Calculated properties

With r2SCAN, we obtain for Hf₄N₂SZn (P-6m2) a ΔHf of -1.36 eV/atom.